Simulation summary

Q: What does MACE-MPA-0 (machine-learned potential) give for AgPbBr3 (Pm, #6) ((001) in-plane biaxial strain of -1.2%) (remark: doubtful)?
A: The energy relative to the unstrained cell is 0.980 meV/atom and the mean in-plane stress, positive in tension is -0.338 GPa.

Task: estimate the MACE-MPA-0+D3(BJ) (machine-learned potential) result for MgSnO3 (P21/m) (+3% biaxial strain in the (001) plane).
Answer: energy relative to the unstrained cell 10.64 meV/atom and mean in-plane stress, positive in tension 4.057 GPa

Q: What does SCAN+rVV10 give for wurtz-stannite MgCu2SiS4 ((010) in-plane biaxial strain of -3.6%)?
A: The energy relative to the unstrained cell is 21.74 meV/atom and the mean in-plane stress, positive in tension is -4.882 GPa.

Task: estimate the PET-OMat-S (machine-learned potential) result for V2Pd8NiRu (C2/m) (+2.4% uniaxial strain along [010], other dimensions held).
Answer: energy relative to the unstrained cell 6.926 meV/atom and uniaxial stress, positive in tension 6.138 GPa

Q: What does GFN1-xTB (tight binding) give for laitakarite (Bi4Se3) (R-3m) (+2% biaxial strain in the (0001) plane)?
A: The energy relative to the unstrained cell is 4.681 meV/atom and the mean in-plane stress, positive in tension is 1.366 GPa.

Q: What does PBEsol give for Li3AgCl4 (R3m, #160) ((0001) in-plane biaxial strain of +2%)?
A: The energy relative to the unstrained cell is 1.798 meV/atom and the mean in-plane stress, positive in tension is 0.666 GPa.

Q: What does PET-MAD-S 1.6+D3(BJ) (machine-learned potential) give for Sc2CF2 (R-3m) (+0.75% biaxial strain in the (0001) plane)?
A: The energy relative to the unstrained cell is 1.293 meV/atom and the mean in-plane stress, positive in tension is 2.112 GPa.

Q: What does GFN1-xTB (tight binding) give for brookite (titanium(IV) oxide) (-1.6% uniaxial deformation along [001])?
A: The energy relative to the unstrained cell is 1.560 meV/atom and the uniaxial stress, positive in tension is -3.240 GPa.

Q: What does r2SCAN give for ordered InTa0.5Nb0.5O4 (P2, #3) ((010) in-plane biaxial strain of +0.75%)?
A: The energy relative to the unstrained cell is 1.274 meV/atom and the mean in-plane stress, positive in tension is 2.246 GPa.

Q: What does vdW-DF2 give for In4BiSb3 (P-43m) (+2.4% uniaxial strain along [001])?
A: The energy relative to the unstrained cell is 1.628 meV/atom and the uniaxial stress, positive in tension is 0.594 GPa.

Task: estimate the r2SCAN result for Na2Pb2S3 (C2/m, #12) (+1.5% strain along [001], no Poisson relaxation).
Answer: energy relative to the unstrained cell 0.719 meV/atom and uniaxial stress, positive in tension 0.534 GPa

Task: estimate the rev-vdW-DF2 result for ZnCN2 (I-42d) (-1.5% uniaxial strain along [110]).
Answer: energy relative to the unstrained cell 0.638 meV/atom and uniaxial stress, positive in tension -0.837 GPa

Task: estimate the r2SCAN result for ordered MgHf0.5Ti0.5O3 (R3, #146) (+1.5% uniaxial deformation along [0001]).
Answer: energy relative to the unstrained cell 1.818 meV/atom and uniaxial stress, positive in tension 3.627 GPa

Q: What does r2SCAN give for CeSnO4 (P4/mmm) (-4.5% biaxial strain in the (001) plane)?
A: The energy relative to the unstrained cell is 77.14 meV/atom and the mean in-plane stress, positive in tension is -23.88 GPa.

Task: estimate the PET-MAD-S 1.6 (machine-learned potential) result for BaPt4Cd (F-43m) (+2% biaxial strain in the (001) plane, other dimensions held).
Answer: energy relative to the unstrained cell 13.45 meV/atom and mean in-plane stress, positive in tension 5.197 GPa

Q: What does r2SCAN give for strontium hafnium oxide (SrHfO3) (Cmcm, #63) ((001) in-plane biaxial strain of +1.5%)?
A: The energy relative to the unstrained cell is 5.642 meV/atom and the mean in-plane stress, positive in tension is 4.370 GPa.

Task: estimate the SevenNet-0 (machine-learned potential) result for CsCu2BiCl6 (R-3, #148) (-3% uniaxial deformation along [0001]).
Answer: energy relative to the unstrained cell 0.446 meV/atom and uniaxial stress, positive in tension -0.120 GPa

Q: What does PET-OMAD-S (machine-learned potential) give for AlB2-type niobium diboride ((10-10) in-plane biaxial strain of +1.6%)?
A: The energy relative to the unstrained cell is 7.519 meV/atom and the mean in-plane stress, positive in tension is 8.102 GPa.

Q: What does GFN1-xTB (tight binding) give for InAl2P3 (P3m1, #156) ((0001) in-plane biaxial strain of +0.5%)?
A: The energy relative to the unstrained cell is 0.481 meV/atom and the mean in-plane stress, positive in tension is 0.660 GPa.

Task: estimate the PET-OMAD-S (machine-learned potential) result for MgHgBeS3 (Imm2, #44) (-4.5% equibiaxial strain in (001), other strain components zero).
Answer: energy relative to the unstrained cell 39.02 meV/atom and mean in-plane stress, positive in tension -7.538 GPa

Task: estimate the r2SCAN result for cadmium silicon diphosphide chalcopyrite ((100) in-plane biaxial strain of +2%).
Answer: energy relative to the unstrained cell 6.296 meV/atom and mean in-plane stress, positive in tension 2.333 GPa

Task: estimate the EAM (force field) result for TaNi5 (P-62m, #189) (-4.5% strain along [0001], no Poisson relaxation).
Answer: energy relative to the unstrained cell 21.03 meV/atom and uniaxial stress, positive in tension -12.82 GPa

Task: estimate the PBEsol result for ordered Ga0.4Al0.6As (Cm, #8) (-2.4% uniaxial deformation along [100]).
Answer: energy relative to the unstrained cell 5.096 meV/atom and uniaxial stress, positive in tension -2.979 GPa

Q: What does PET-MAD-S 1.6 (machine-learned potential) give for cadmium carbodiimide (CdCN2) (R-3m, #166) ((0001) in-plane biaxial strain of -0.5%)?
A: The energy relative to the unstrained cell is 0.262 meV/atom and the mean in-plane stress, positive in tension is -0.641 GPa.